Calculated properties

rhombohedral NaCmTe2 (space group R-3m, No. 166) / HSE / computed least direct gap 2.01 eV / computed band gap with spin-orbit coupling 1.59 eV
LaTe2O5Br (space group I4/mmm) / HSE / computed least direct gap 3.50 eV / computed band gap with spin-orbit coupling 3.29 eV / computed least direct gap with spin-orbit coupling 3.41 eV
Na2RhCuH6 (space group P-3m1) / r²SCAN / computed least direct gap 1.03 eV
monoclinic MnO7P2Sr (space group P21/c, No. 14) / r²SCAN+U / computed least direct gap 4.39 eV
orthorhombic BCsNa2Se3 (space group Pmmn, No. 59) / HSE / computed least direct gap 2.95 eV / computed band gap with spin-orbit coupling 2.86 eV
tetragonal ordered Sr0.75Ca0.25ClF (space group P4mm, No. 99) / HSE / computed least direct gap 7.15 eV / computed band gap with spin-orbit coupling 7.11 eV
Rb2CuScBr6 (space group Fm-3m) / HSE / computed least direct gap 3.58 eV / computed band gap with spin-orbit coupling 3.47 eV
La2Mn2O3Se2 (space group I4/mmm) / HSE / computed least direct gap 3.01 eV